First-principles data

SiCl4/Ge(111)-(2×2) adatom/rest-atom reconstruction (bare), coverage 0.60 per nm², intact by r2SCAN+rVV10 (remark: at best metastable, as a reacted form is lower in r2SCAN+rVV10) → net Bader charge on the adsorbate -0.06 e, vacuum level shift on adsorption -0.03 eV
CH3N(CH)CH2CN(CH2)CH3 adsorbed on Co(0001) by rev-vdW-DF2 → net Bader charge on the adsorbate -0.96 e, work function change on adsorption (one adsorbate per 0.85 nm²) -1.91 eV, highest harmonic wavenumber of the adsorbate 3021 cm-1
SiN(CH3)2 adspecies on the Si-terminated (011) surface of IrSi (cell axes b < a < c) by rev-vdW-DF2 → net Bader charge on the adsorbate 0.28 e, work function change on adsorption (one adsorbate per 1.57 nm²) -0.56 eV, highest harmonic wavenumber of the adsorbate 3014 cm-1
Ti(NMe2)4 adsorbed on Ru(0001), with a quarter layer of O in hcp hollows (2×2), coverage 0.99 per nm², intact by r2SCAN+rVV10 → net Bader charge on the adsorbate 0.30 e, work function change on adsorption -2.08 eV
MoF6 adsorbed on TiN(111), with a full layer of O in the places of the next N, and H on one O in three, coverage 1.08 per nm², intact by r2SCAN+rVV10 (remark: an idealized termination; a bond of the surface opens) → net Bader charge on the adsorbate -1.41 e, work function change on adsorption 2.27 eV, magnitude of the adsorbate's Hirshfeld spin moment 0.90 μB
CHNH2 adsorbed on the Al/Rh termination of RhAl(110) by rev-vdW-DF2 → net Bader charge on the adsorbate 0.10 e, work function change on adsorption (one adsorbate per 1.01 nm²) -1.07 eV, highest harmonic wavenumber of the adsorbate 3460 cm-1
GaMe3 adsorbed on fluorinated wurtzite ZnO(10-10), with 11.9 F per nm², coverage 0.75 per nm², intact by r2SCAN+rVV10 (remark: partly dissociated, with a bond stretched by over 18%; the surface is metastable, as it has a lower form; at best metastable, as a reacted form is lower in r2SCAN+rVV10; a bond of the surface opens) → net Bader charge on the adsorbate 0.33 e, vacuum level shift on adsorption -1.13 eV
CHCCHCHCHC adsorbed on the Ir(111) surface by rev-vdW-DF2 → net Bader charge on the adsorbate -0.65 e, work function change on adsorption (one adsorbate per 1.03 nm²) -1.07 eV, highest harmonic wavenumber of the adsorbate 3072 cm-1
atomic Cl adsorbed on α-cristobalite SiO2(101) with 4.9 NH2 per nm², coverage 0.61 per nm² by r2SCAN+rVV10 (remark: the surface is metastable, as it has a lower form) → net Bader charge on the adsorbate -0.39 e, vacuum level shift on adsorption 0.52 eV, magnitude of the adsorbate's Hirshfeld spin moment 0.57 μB
CH3CHCHC adsorbed on the Al/Sc termination of Al3Sc(111) by rev-vdW-DF2 → net Bader charge on the adsorbate -1.83 e, work function change on adsorption (one adsorbate per 1.16 nm²) -0.16 eV, highest harmonic wavenumber of the adsorbate 3009 cm-1
OH adsorbed on Si-terminated ZrSi2(021) (axes c < a < b) by rev-vdW-DF2 → net Bader charge on the adsorbate -0.80 e, work function change on adsorption (one adsorbate per 0.92 nm²) -0.33 eV, highest harmonic wavenumber of the adsorbate 3599 cm-1
atomic H adsorbed on AlN(0001), with three F for every four top Al atoms, coverage 1.00 per nm² by r2SCAN+rVV10 (remark: the slab has an unscreened polarization field; a bond of the surface opens) → net Bader charge on the adsorbate 0.38 e, vacuum level shift on adsorption -0.09 eV, magnitude of the adsorbate's Hirshfeld spin moment 0.02 μB